r2SCAN predicts that a neutral Br-site vacancy (V_Br) in a sheet of YFBr2 (calculated in a cell of 36 atoms) has a total magnetic moment per cell of 1 Bohr magnetons and a largest local spin magnetic moment μ_spin of 0.174 Bohr magnetons.